Computed values

According to r2SCAN meta-GGA, a Ga atom (bonded to 5 O at 1.88 to 1.98 Å) (the higher in coupling of 2 such) in amorphous indium gallium oxide with an atomic In:Ga ratio of 1:5 (defect-free quenched configuration #7) (remark: such values missed their lab check; a learned potential made the glass) has a quadrupole coupling C_Q of ⁷¹Ga of 19.1 MHz and a field-gradient asymmetry η of 0.44.

According to HSE06 on r2SCAN geometries, a Ga atom (with a share of the trapped electrons; neighbours O at 1.85, 1.86 and 1.90 Å; nearest metal Ga at 2.39 Å; 3.2 Å from the defect) at interstitial H (charge -1; as a hydroxyl; nearest metals Ga at 2.5 Å, Ga at 2.5 Å, Ga at 2.5 Å, Zn at 2.6 Å and Ga at 3.2 Å) in amorphous Ga-Zn oxide (Ga:Zn = 5:1) (remark: such values missed their lab check; a learned potential made the glass; metals trap two of the electrons) has a quadrupole coupling C_Q of ⁷¹Ga of -23.1 MHz and a field-gradient asymmetry η of 0.70.

According to transition-state theory on rev-vdW-DF2//r2SCAN+rVV10, the etch step (*O)SiF3 + CF3(g) → *O• + SiF3(CF3)(g) (CF3• breaking the last Si-O back bond, from the Si side; once the site has reacted with 2 HF) on α-cristobalite SiO2(101) surface with a coverage of 4.9 F/nm² (1.63 nm² surface cell) (remark: r2SCAN+rVV10 missed its lab check on barriers; a lower path may exist; semilocal DFT tends to lower or remove radicals' barriers; the products lie above the transition state) has a log10 of the rate of crossing the barrier in s⁻¹ (from the gas at 1 Torr, per free site, 25 °C) of -33.6, a log10 of the rate of crossing the barrier in s⁻¹ (from the gas at 1 Torr, per free site, 250 °C) of -18.5, a log10 of the rate of crossing the barrier in s⁻¹ (from the gas at 1 Torr, per free site, 600 °C) of -10.2 and a log10 of the rate constant of crossing the barrier in s⁻¹ (from the adsorbed state, 25 °C) of -24.0.

According to HSE06 (partly with r2SCAN force constants) + T-matrix and Boltzmann transport, a C interstitial (C_i) in monoclinic Ga2O3 (q = +4, without phonon-carrier scattering, orientational average) (remark: the same calculation in r2SCAN missed its lab check on dopants that give free carriers; the defect's scattering is probably a little low; rough, as a distortion around the defect is nearly unstable) has a threshold defect concentration (lowering the lattice thermal conductivity at 300 K by 10%) of 6.9e+18 cm⁻³ and a threshold defect concentration (lowering the lattice thermal conductivity at 300 K by 50%) of 1.2e+20 cm⁻³.

According to RPBE//r2SCAN+rVV10, the reaction HCl(g) → HCl(surface, split or whole) on initially uncovered monoclinic-phase ZrO2 (-111) facet following adsorption of 3.0 HCl per square nanometre (1.33 nm² surface cell) (remark: not checked against measurements; a rebuilt layer, which a real surface needn't reach) has a mean reaction energy (from 1.5 per nm² up to this coverage) of -0.95 eV.

According to HSE06 hybrid DFT, a Pt interstitial (Pt_i) in 2H-MoSe2 (remark: this charge state isn't settled) has a distance from the Pt atom to its nearest neighbour, Se (charge +1) of 2.32 Å.

According to RPBE on r2SCAN+rVV10 geometries, individual Cd atom on a free-standing 1H-MoTe2 monolayer in which O occupies one Te site of the upper Te plane (remark: the same calculation in r2SCAN+rVV10 missed its lab check) has a binding energy (at its deepest site, against the free atom, positive if bound) of -0.16 eV, an energy relative to the free atom (at the transition state for passing through) of 3.52 eV, an energy relative to an adatom on the pristine sheet (at its deepest site) of 0.02 eV and an energy relative to an adatom on the pristine sheet (at the transition state for passing through) of 3.38 eV.

According to PBEsol on HSE06 geometries, Zr incorporated on the Hf sublattice complexed with Sc incorporated on the Hf sublattice (Zr_Hf–Sc_Hf) in HfO2 (Pca2_1) (charge 0, spin 1/2, about C1 symmetry, nucleus: Zr with 7 O at 2.02 to 2.29 Å, part of the defect, 3.73 Å from the atom with the most spin) (remark: the isotropic part is numerically unsure by about 3 MHz; the electron may be partly the host's own; the isotropic part lacks core polarization) has an isotropic ⁹¹Zr hyperfine coupling a of 1.58 MHz.

At the rev-vdW-DF2 level, adsorbed cyclo-CH2CH2CH2CHCHCH on hexagonal MoSi2(10-11) with Si termination (remark: this method missed its lab check) shows a formation energy (against CH4(g) and H2(g)) of 4.80 eV.

According to r2SCAN+rVV10//rev-vdW-DF2, the reaction Ru(chd)(CO)3* + O* → Ru(chd)(CO)2* + CO2* on Ru(10-15) (chd: 1,3-cyclohexadiene) (remark: this method puts whole depositions too far uphill) has a reaction energy (each species adsorbed separately) of -0.51 eV.

According to RPBE//rev-vdW-DF2, the reaction (Cp)* → cyclo[CCHCHCHCH]* + H* on Ir(111) precovered with 3.9 N per nm² (1.03 nm² cell) (remark: not checked against measurements) has a reaction energy (each species adsorbed separately) of 0.51 eV.

At the rev-vdW-DF2 level, the reaction AlH3(N(CH3)3)* → AlH2(N(CH3)3)* + H* on Al/Ni-terminated NiAl(110) precovered with 2.4 dmap per nm² (1.64 nm² cell, dmap: 1-dimethylamino-2-propoxide) (remark: this method missed its lab check on clean surfaces' barriers; the layer has a lower arrangement that the search missed; the clean surface's cell may differ in width) shows an energy of the transition state less that on the clean surface, both relative to the gas of 0.21 eV.

At the RPBE level, an adsorbed Ru monomer on O-modified Cu(100) (¼ ML O) (remark: not checked against measurements; a lower site was missed; the adatom is metastable, as it's lower once it enters or rearranges the surface; it may sink or react before it hops; functionals disagree on its spin; the added element's arrangement is assumed) shows a hopping diffusion barrier in the easiest direction of 1.435 eV.

At the HSE06 on r2SCAN geometries level, a Zn atom (bonded to 4 O; 3.28 Å from the defect) at an O vacancy holding one H (charge +1; as H on metal; the missing O was bonded to 1 In and 3 Zn; nearest metals In at 1.8 Å, Zn at 2.1 Å, Zn at 2.3 Å, Zn at 3.1 Å and Zn at 3.3 Å) in amorphous indium zinc oxide with an atomic In:Zn ratio of 1:1 (remark: such values missed their lab check; a learned potential made the glass; includes a lasting rearrangement of the glass) shows a quadrupole coupling C_Q of ⁶⁷Zn of 17.8 MHz.

According to r2SCAN + one-dimensional multiphonon theory with HSE06 coupling, a vacancy of In next to interstitial F in bixbyite In2O3 (Ia-3) (on the In site with 6 O neighbours at a mean 2.19 Å, net spin 2 μB at charge 0 and 1 μB at charge -1) (remark: the same atoms are lower as another defect; one charge is never the lowest (negative U); the host also self-traps holes; from an extrapolated curve; other routes probably dominate; such values missed their lab check badly, and real capture can be far faster) has a direct multiphonon capture cross-section at 300 K (hole capture at charge -1) of 1.7e-15 cm².

At the RPBE on r2SCAN geometries level, Os migration by the vacancy mechanism in TaC (Fm-3m) (on C's site, paired with a vacancy of C) (remark: not checked against measurements) shows a solute-vacancy binding energy (positive if they attract) of 0.14 eV.

At the harmonic transition-state theory on rev-vdW-DF2 level, the reaction WOCl4* + Si* → WOCl3* + SiCl* on Si-terminated tetragonal WSi2(112) precovered with 12.1 O per nm² (surface cell area 1.24 nm²) (remark: this method missed its lab check on clean surfaces' barriers; the surface itself rearranges; it may split as it lands; the layer rearranges into a higher form than its reference, and a lower one may exist; the barrier may be far too high, as the path may not begin at the reactant's lowest pose; may include a further rebuilding of the surface; a lower path may have been missed) shows a log10 of the forward rate constant in s⁻¹ (200 °C, per site at unit coverages) of -40.5, a log10 of the forward rate constant in s⁻¹ (300 °C, per site at unit coverages) of -31.2 and a log10 of the forward rate constant in s⁻¹ (400 °C, per site at unit coverages) of -24.7.

At the rev-vdW-DF2 level, a 5-atom Nb cluster on bare rutile TiO2(110) (unreacted with the surface) (remark: the same calculation in r2SCAN+rVV10 missed its lab check; rests on an intact structure that is metastable against reacting with the surface; depends on the slab's thickness) shows an energy of the heaped or upright form less the flat-lying form of -1.09 eV.

According to PBEsol on HSE06 geometries, O incorporated on the N sublattice complexed with Mn incorporated on the Ga sublattice (O_N–Mn_Ga) in wurtzite GaN (P6_3mc) (charge 0, spin 5/2, about Cs symmetry, nucleus: Ga with 4 N at 1.91 to 1.96 Å, 3.16 Å from the atom with the most spin, mean of 2 alike) has a quadrupole coupling eQVzz/h of ⁶⁹Ga of -8.32 MHz and a net spin on the atom (in its Voronoi cell) of 0.013 electrons.

According to HSE06 hybrid DFT, an Au interstitial (Au_i) in cubic La2O3 (using elemental reference phases for the atomic chemical potentials) (remark: a lower state may be missing; not checked against measurements) has a formation energy with Fermi level in mid gap of 2.99 eV, a most stable charge with Fermi level in mid gap of 1 e, a formation energy with Fermi level at valence band top (charge +3) of -1.89 eV and a formation energy with Fermi level at valence band top (charge +1) of 0.51 eV.

According to DFT (PBEsol), a random distribution of Cl on the Al sublattice of copper dialuminide (CuAl<sub>2</sub>) (I4/mcm) (Al-site fraction 9%, overall site fraction 6.2/100) (remark: the lattice partly rebuilt itself on relaxing) has a shortest distance from Cl to the nearest Cl of 2.88 Å, a shortest distance from Cl to the nearest Cu of 2.27 Å, a shortest distance from Cl to the nearest Al of 2.23 Å, a shortest distance from Cu to the nearest Cu of 2.38 Å, a shortest distance from Cu to the nearest Al of 2.37 Å and a shortest distance from Al to the nearest Al of 2.56 Å.

At the harmonic transition-state theory on optB88-vdW//rev-vdW-DF2 level, the reaction Ti(N(CH3)2)2Cl2* + H* → Ti(N(CH3)2)2Cl* + HCl* on Al-terminated Al3Ti(110) precovered with 17.1 H per nm² (surface cell area 1.4 nm²) (remark: the same calculation in rev-vdW-DF2 missed its lab check on clean surfaces' barriers; the layer rearranges into a higher form than its reference, and a lower one may exist; the search may have missed a lower arrangement of the layer; only an estimate, as no saddle converged; may be too fast, as any rise to the separated fragments isn't counted) shows a log10 of the forward rate constant in s⁻¹ (200 °C, per site at unit coverages) of -11.4, a log10 of the forward rate constant in s⁻¹ (300 °C, per site at unit coverages) of -7.0 and a log10 of the forward rate constant in s⁻¹ (400 °C, per site at unit coverages) of -4.0.

At the transition-state theory on r2SCAN+rVV10 with PBEsol's prefactor level, an individual Cl atom on the (100) surface of Mo (remark: this method missed its lab check on barriers; the slab's magnetism may be an artefact; only a scale, as the barrier is under 3 kT) shows a rate per path of hopping in the second easiest direction (400 °C) of 2.1e+11 s⁻¹.

At the RPBE//rev-vdW-DF2 level, CH3I* on Si-terminated HfSi(210) (cell axes b < c < a) (remark: the same calculation in rev-vdW-DF2 missed its lab check on binding energies) shows a harmonic free energy of adsorption at 10 Pa (200 °C) of 0.72 eV, a harmonic free energy of adsorption at 10 Pa (300 °C) of 0.94 eV and a harmonic free energy of adsorption at 10 Pa (400 °C) of 1.16 eV.

According to ωB97M-V/C-PCM//B3LYP-D4, Si-Si scission by OH⁻(aq) (Si model cluster: SiF3-SiH2SiH3) (3 added explicit waters, c(etchant) = 1 mol/L, along the associative path) (remark: this method missed its lab check) has a Gibbs energy barrier at 25 °C (largest rise from the reactants or any minimum reached first) of 59.6 kJ/mol and a log10 of the Eyring rate per bond in s⁻¹ (25 °C, 1 mol/L of etchant) of 2.3.

At the r2SCAN on rescaled PBEsol geometries level, a suspended (110)-oriented film, 1.84 nm in thickness, of Co (Fm-3m) (15-monolayer film, J ∥ [001], 300 K) (remark: not checked against measurements; a lower magnetic state may have been missed) shows a ballistic conductance per width (Fermi level shifted by -0.2 eV) of 24.7 G₀/nm, a ballistic conductance per width (Fermi level shifted by -0.1 eV) of 25.6 G₀/nm, a ballistic conductance per width (Fermi level shifted by +0.1 eV) of 28.5 G₀/nm and a ballistic conductance per width (Fermi level shifted by +0.2 eV) of 29.6 G₀/nm.

At the DFT (PBEsol) level, Y,Nb-codoped polar orthorhombic HfO2 (Pca2₁) with 6.25% Y and 6.25% Nb on the cation sites (ε = +2% (biaxial), (001) film, Hf28Y2Nb2O64 SQS supercell, uniform P reversal, spacer and polar layers trading places) (remark: not checked against measurements) shows a switching barrier of 11.3 meV per formula unit, an energy of the reversed state relative to the start, with the dopants left in place of -1.5 meV per formula unit and a spontaneous polarization (half the charge switched along c) of 46.1 μC/cm².

At the r2SCAN meta-GGA level, N on C's site with added H near the interface of nitrided SiO2 on the polar faces of 4H-SiC (interface 1, nitrided SiO2 against the Si face ((0001)) of 4H-SiC, 6.4 Å into the 4H-SiC) (remark: one site in one model; a metastable level in HSE06; the passivant doesn't stay bonded at the defect; the same calculation in HSE06 missed its lab check) shows a transition level above valence band of 4H-SiC (+1/0) of 0.09 eV.

According to DD-r2SCAN, Ga on Si's site next to S on Si's site in diamond cubic Si (Fd-3m) (in its lowest form at each charge) has a transition level above valence band (+1/0) of 0.87 eV, a pressure coefficient of the transition level's height above the valence band (+1/0) of -5 meV/GPa and a pressure coefficient of the transition level's depth below the conduction band (+1/0) of -12 meV/GPa.

At the r2SCAN-D4//ωB97X-D3(BJ) level, the gas-phase abstraction Mo((CH3)3CN)2Cl2 + OH → Mo(CH3C(CH2)(CH3)N)((CH3)3CN)Cl2 + H2O (remark: the same calculation in ωB97M-V missed its lab check on transition metals' reaction enthalpies; a species has a lower, rearranged form) shows a reaction enthalpy at 298 K of -70.9 kJ/mol.

At the CCSD(T)//ωB97X-D3(BJ) level, the gas-phase dissociative electron attachment e⁻ + InCpMe2 → InMe2⁻ + Cp (remark: not checked against measurements) shows a thermochemical threshold energy at 0 K of 1.34 eV.

According to rev-vdW-DF2 on r2SCAN+rVV10 geometries, the reaction Si-CH3 + H2S → Si-SH + CH4 of one molecule with one Si-CH3 bond in porous organosilicate glass (SiCOH) with a CH3:Si ratio of 2:3 (Si27C18O45H54 model) (at one 1.84 Å bond picked as typical, with the attacked Si bonded to O at 1.62, O at 1.62, O at 1.64 and C at 1.84 Å, and the leaving C to H at 1.09, H at 1.09, H at 1.10 and Si at 1.84 Å at angles of 111°, 111° and 111° to the bond) (remark: not checked against measurements; the glass is a bond-switching model) has an energy of the molecule beside the bond before it reacts (relative to the free gas and the empty glass) of -0.34 eV.